Computed values

According to transition-state theory on optB88-vdW//r2SCAN+rVV10, tricarbonyl(trimethylenemethane)ruthenium adsorbed on bare copper(100) (1.01 nm² supercell) (remark: not checked against measurements; the adsorbed molecule has a nearly broken bond) has an Arrhenius activation energy Ea,des for desorption of the intact molecule, T = 250 °C of 1.37 eV, a log10(k_des/s⁻¹) for molecular desorption at 150 °C of 1.0, a log10(k_des/s⁻¹) for molecular desorption at 250 °C of 4.2, a log10(k_des/s⁻¹) for molecular desorption at 350 °C of 6.3 and a log10(k_des/s⁻¹) for molecular desorption at 450 °C of 7.8.

According to transition-state theory on optB88-vdW//r2SCAN+rVV10, the reaction MoCl5 → MoCl4* + Cl* at a full inhibitor layer of butanethiol (bound by BuSH → C4H9S* + ½ H2; 5.3 per nm²) on W(110), with half a layer of O in threefold hollows (2×1) (1.70 nm² cell, gas at 10 Pa) (remark: not checked against measurements; a higher saddle may lie on the way; an inhibitor lifts off the surface, over an unknown barrier; an unconfirmed saddle; each molecule is taken to wait as the bound ion; includes a rearrangement of the surface; the adsorbed precursor is ionized, so this holds only at about one per cell; the inhibitors move aside, over an unknown barrier; with estimated vibrations) has a common logarithm of the forward reaction rate coefficient (per second, from the adsorbed state) at 400 °C of -5.0.

At the transition-state theory on optB88-vdW//r2SCAN+rVV10 level, the reaction [C4H9S]* + InCp → C5H5* + [C4H9S]In (InCp = (cyclopentadienyl)indium) at a full inhibitor layer of butanethiol (bound by BuSH → C4H9S* + ½ H2; 5.6 per nm²) on clean (100) surface of TiN (10 Pa gas pressure, 1.78 nm² cell) (remark: not checked against measurements; from a constrained structure, not a true saddle; the final products' energy is unknown; the reference layer relaxed to a lower form; with estimated vibrations) shows a log10 of the net rate per site in s⁻¹ at 150 °C, for this reaction in the absence of competing ones of -40.6, a log10 of the net rate per site in s⁻¹ at 250 °C, for this reaction in the absence of competing ones of -32.7 and a log10 of the net rate per site in s⁻¹ at 350 °C, for this reaction in the absence of competing ones of -27.4.

According to optB88-vdW//r2SCAN+rVV10, the reaction [C6H6N]* + HfCp(OMe)3 → OMe* + [C6H6N]Hf(C5H5)(OMe)2 (HfCp(OMe)3 = (cyclopentadienyl)trimethoxohafnium) at a full inhibitor layer of aniline (bound by aniline + OH* → C6H6N* + H2O; 4.2 per nm²), less one molecule per cell, on amorphous HfO2 surface bearing 6.7 OH groups per nm² (1.19 nm² supercell) (remark: not checked against measurements; in the adsorbed product the ligand only bridges to the surface; one patch of a glass that a learned potential made) has a reaction energy before product desorption, relative to the separated reactants of -0.79 eV.

At the transition-state theory on optB88-vdW//r2SCAN+rVV10 level, H2O adsorbed on a full inhibitor layer of trimethylamine (bound by NMe3 → C3H8N* + ½ H2; 3.2 per nm²) on bare ruthenium(0001) (10 Pa gas pressure, 1.57 nm² cell) (remark: r2SCAN+rVV10 missed its lab check on layers' densities and losses; includes a rearrangement of the surface) shows a base-10 logarithm of the equilibrium fractional coverage of the intact adsorbate at 250 °C, without reactions of -5.8.

According to r2SCAN+rVV10, the reaction [C6H5N]H* + Ru(EtCp)2 → [C6H5N]Ru(EtCp)* + EtCpH (Ru(EtCp)2 = bis(ethylcyclopentadienyl)ruthenium) at a full inhibitor layer of aniline (bound by aniline → C6H6N* + H*; 1.4 per nm²) on dried amorphous SiO2, with strained, exposed Si and 1.4 free OH per nm² (1.45 nm² cell) (remark: one patch of a glass that a learned potential made; the slab has a lower form) has an interatomic distance between the reacting hydrogen and carbon atoms at the transition state of 1.36 Å, an interatomic distance between the reacting ruthenium and nitrogen atoms at the transition state of 2.31 Å, an interatomic distance between the reacting nitrogen and hydrogen atoms at the transition state of 1.33 Å, a shortest reacting Ru–C distance at the TS (of 5) of 2.18 Å and a longest of the 5 reacting Ru–C distances at the transition state of 3.01 Å.